At the HSE06-D3(BJ)//r²SCAN+rVV10 with a ωB97M-V cluster correction level, the reaction Ga-O-H* + SiH(NMe2)3 → Ga-O-SiH(NMe2)2* + HNMe2 (next cycle's ligand exchange; following O-H* + GaMe3 → O-GaMe2* + CH4 and then O-GaMe2* + H2O → O-GaMe(OH)* + CH4 and then O-GaMe(OH)* + H2O → O-Ga(OH)2* + CH4; the grafted Ga is bonded to one O and one OH of the surface) on α-cristobalite SiO$_2$(101) surface with 4.9 single silanol groups/nm² (computational cell spanning 1.63 nm^2) (remark: not checked against measurements; includes a rearrangement after desorption; the by-product is still bonded; the starting surface has a lower form) shows a volatile by-product desorption energy of -0.38 eV.

According to ωB97M-V//r²SCAN+rVV10, the reaction O-Zr(C5H5)(NMe2)2* + H2O → O-Zr(C5H5)(NMe2)(OH)* + HNMe2 (co-reactant's ligand exchange; following O-H* + ZrCp(NMe2)3 → O-Zr(C5H5)(NMe2)2* + HNMe2; the grafted Zr is bonded to two O of the surface) on hydroxylated m-HfO$_2$($\bar{1}$11) with 2.3 terminal and 2.3 bridging OH groups per nm² (1.31 nm² simulation cell) (remark: not checked against measurements; includes a rearrangement after desorption) has an energy of desorption of the gaseous product of -1.00 eV.

According to HSE06-D3(BJ)//r²SCAN+rVV10, the reaction NH3(g) + C2H5* → NH2* + C2H6(g) (exchange with a surface group; the molecule's H atom bonds to the surface group's C atom, and the rest of the molecule stays on the surface) at a surface In atom on InN(0001) with H background coverage around the reaction site (three out of four top-layer atoms carry H, as does an In next to the site, 1.30 nm² simulation cell) (remark: not checked against measurements; includes a rearrangement after desorption) has an energy of desorption of the gaseous product of -0.06 eV.

According to HSE06-D3(BJ)//r²SCAN+rVV10, the etch step (*N)2SiF2 + HF(g) + NH3(g) → (*N)SiF3 + *NH + NH3(g) (HF breaking the Si-N back bond, with NH3 as the proton's relay; once the site has reacted with 1 HF) on a-Si$_3$N$_4$ surface model with 4.3 NH$_2$ sites and 4.3 NH sites per nm² (Si site with initial bond lengths Si-F 1.59, 1.60 Å and Si-N 1.71, 1.73 Å, breaking the 1.71 Å bond, 1.16 nm² cell) (remark: not checked against measurements; a better way to the gas may need less; its edge-sharing tetrahedra may be unusually reactive; one patch of a glass that a learned potential made; one site of one small amorphous model; the surface is metastable, as it has a lower form) has a desorption energy E$_{des}$ of the volatile product of 0.28 eV.

At the r²SCAN+rVV10 level, the etch step (*Ge)GeBr3 + Br(g) → *Ge• + GeBr4(g) (Br• breaking the last Ge-Ge back bond; once the site has reacted with 2 HBr) on mono-H-terminated Ge(100)-(2×1) (one H bonded to each dimer atom) (in-plane supercell area: 1.28 nm2) (remark: not checked against measurements; a structure isn't fully relaxed; its electronic state is in doubt) shows a ΔE$_{des}$ of the gaseous product of 0.46 eV.

According to RPBE//r²SCAN+rVV10, the etch step *Ru + *O → RuO(g) (the Ru is an adatom, and takes O from the terrace) on O-covered Ru(10$\bar{1}$0) (1.1 O atoms per nm² on the terrace) (in-plane supercell area: 0.92 nm2) (remark: not checked against measurements; a structure isn't fully relaxed; its electronic state is in doubt; r2SCAN+rVV10's magnetism here may be an artefact; the open-shell product is less sure) has a ΔE$_{des}$ of the gaseous product of 5.22 eV.

According to rev-vdW-DF2//r²SCAN+rVV10, the reaction F* + SiF3* → SiF4 (ligand's removal by a reducing agent's fragment; following SiF4 → SiF3* + F*; the grafted Si is bonded to two Cu of the surface) on Cu(111) clean surface (0.88 nm² simulation cell) (remark: not checked against measurements; includes a rearrangement after desorption) has an energy of desorption of the gaseous product of -0.91 eV.

At the ωB97M-V//r²SCAN+rVV10 level, the ligand transfer F* + SiHCl(CH3)2 → H* + SiFCl(CH3)2, which hands H to a top Al atom (originally bonded to 5 F) on fivefold-coordinated site on the α-AlF$_3$ (01$\bar{1}$2) surface (in-plane supercell area: 1.92 nm2) (remark: not checked against measurements; includes a rearrangement after desorption) shows a ΔE$_{des}$ of the gaseous product of 0.07 eV.

At the r²SCAN+rVV10 level, the etch step *RuF4 + *F → RuF5(g) (the Ru is an adatom, and takes F from the terrace) on RuAl(110) at a terrace F density of 9.0 per nm² (in-plane supercell area: 1.00 nm2) (remark: not checked against measurements; other bonds change too; r2SCAN+rVV10's magnetism here may be an artefact; the open-shell product is less sure) shows an energy to desorb the gaseous product from its lowest-energy adsorbed form found of 4.78 eV.